Calculated properties

At the DFT-r2SCAN level, boron interstitial migration in orthorhombic TiSi₂ (Cmcm) (on the way B takes a site of Si and pushes that atom out, at the highest saddle for diffusion along [001], B next to 2 Ti and 4 Si) shows a lower local-mode energy ħω_⊥ of boron transverse to the path (frozen host) of 76 meV and an energy ħω of the higher of the two B modes transverse to the diffusion path (frozen lattice) of 109 meV.
At the DFT-r2SCAN level, boron interstitial migration in hexagonal V₂AlC (P6₃/mmc) (highest-energy TS for 3D migration, B coordination: 2 C + 2 V) shows a lower local-mode energy ħω_⊥ of boron transverse to the path (frozen host) of 119 meV and an energy ħω of the higher of the two B modes transverse to the diffusion path (frozen lattice) of 141 meV.